formula  symmetry  system  method  remark  result  experiment
Ru2Al3  I4/mmm  -  r²SCAN  -  density of states N(E) averaged over approximately E_F ± 0.2 eV 0.244 states/eV per atom  -
orthorhombic Be4CdS2Se3  Imm2  uniaxial strain ε = +3% along [010]  r²SCAN  -  cell parameter a 3.654 Å; lattice parameter b 3.767 Å; cell length c 26.53 Å; density ρ 4.089 g/cm³; mean nearest-neighbour distance 2.237 Å; smallest first-neighbour distance of cadmium 2.602 Å  -
TiRu2In  Fm-3m  -  LDA  -  volume 14.8 Å³/atom  -
monoclinic Cd4Hg2S3SeTe2  Cm  -  PET-OMAD-S (machine-learned potential)  -  shear sound speed (polycrystalline) 1.516 km/s; Θ_D (elastic) 166.7 K  -
rhombohedral BrFISc  R3m  -  RPA@r2SCAN  -  E_form -2.44 eV/atom  -
trigonal MgTe6Zn5  P3m1  -  PET-OMAD-S (machine-learned potential)  -  arithmetic mean of the Voigt and Reuss shear moduli 20.31 GPa; polycrystalline Young's modulus (Hill) 53.07 GPa; elastic constant C11 74.70 GPa; elastic constant C12 34.48 GPa; elastic constant C13 26.75 GPa; elastic constant C33 85.82 GPa  -
monoclinic Al4O8Si  C2/m  -  N12  doubtful  hole conductivity effective mass (directional harmonic mean) 5.596 m0  -
orthorhombic Mo5V  Cmmm  -  WC  -  density of states N(E) averaged over approximately E_F ± 0.2 eV 0.546 states/eV per atom  -
hexagonal boron monoselenide  P63mc  -  rev-vdW-DF2  -  E_form 0.71 eV/atom  -
tetragonal Cu4Sc3Y  P4/mmm  -  PBEsol  -  E_form -0.25 eV/atom  -
tetragonal AlNi2Pd  P4/mmm  P = 5 GPa  r²SCAN  -  net magnetic moment μ 0.21 Bohr magnetons per atom  -
orthorhombic MnMoTi  Imma  -  PBEsol  -  net magnetic moment μ 0.11 Bohr magnetons per atom  -
Ga5Al2As4Sb3  R3m  -1% biaxial strain in the (10-10) plane  SevenNet-0 (machine-learned potential)  without LO-TO splitting  highest-frequency Γ mode without LO–TO splitting 330 cm⁻¹  -
hexagonal lithium niobite  P63/mmc  +2.4% (11-20) biaxial strain  MN15-L  -  calculated smallest direct gap 1.681 eV  -
monoclinic AsBiMgO4  Cm  -  MACE-MPA-0 (machine-learned potential)  -  volume 15.2 Å³/atom  -
tetragonal AlH5Na2  P4/mmm  -  PBEsol  -  ε_s 10.3  -
BaHOI  P63mc  -  SG4  -  K_0 27 GPa  -
BeAg2GeS4  I-4  +1.12% shear strain between [110] and [001]  r²SCAN  -  mean nearest-neighbour distance 2.238 Å; smallest first-neighbour distance of sulfur 2.112 Å; longest S–neighbour distance in the first coordination sphere 2.568 Å  -
monoclinic AcK2SbSe4  P2/m  constrained to the K2AcSbTe4 lattice  r²SCAN  -  lowest zone-centre optic mode frequency (negative when imaginary) -106.9 cm⁻¹; average ε_∞ 6.221; directionally averaged long-wavelength refractive index 2.494  -
rhombohedral F6SrV  R-3m  -  r2SCAN-L  doubtful  m_e* 8.44 m0  -
NbRuCu  P63/mmc  on the lattice of NbRuIr  HSE06  -  calculated band gap 0.00 eV  -
trigonal Ga3Pd2  P-3m1  -  PBEsol  -  volume 16.1 Å³/atom  -
In10PN  P2/m  -  PET-OMAD-S (machine-learned potential)  -  volume 23.4 Å³/atom  -
rhombohedral AuBi2Ga  R3m  P = 3 GPa  HSE06  -  volume 30.2 Å³/atom  -
rhombohedral CaSSeY  R3m  [0001], [1-100] shear strain component = +1.2%  HSE06  -  density of states N(E) averaged over approximately E_F ± 0.2 eV 0.306 states/eV per atom; avg. Fermi velocity v_F 6.915 10⁵ m/s; strain energy 0.624 meV per atom; shear component of the stress tensor 0.726 GPa  -
chalcopyrite ZnSnP2  I-42d  +3% uniaxial strain along [110]  PBEsol  -  calculated band gap 0.65 eV  unstrained ZnSnP2 (chalcopyrite, I-42d): band gap 1.66 eV (at Γ)
tetragonal CoNb4PdTi6  I4/mmm  -  r²SCAN  -  density of states N(E) averaged over approximately E_F ± 0.4 eV 1.252 states/eV per atom  -
tetragonal CaCuMg  P4/nmm  -  MACE-MPA-0 (machine-learned potential)  -  K_0 35 GPa  -
tetragonal NbVW  P4/nmm  -  PBEsol  without LO-TO splitting  highest-frequency Γ mode without LO–TO splitting 295 cm⁻¹  -
cubic FNa3Te  Pm-3m  uniaxial strain ε = +1.2% along [111]  EV93  -  calculated smallest direct gap 3.130 eV  -
rhombohedral ErKS2  R-3m  -  r²SCAN  not the ground state  net magnetic moment μ 0.75 Bohr magnetons per atom  -
orthorhombic CoMn  Pmma  P = 2 GPa  LDA (VWN)  -  calculated band gap 0.00 eV  -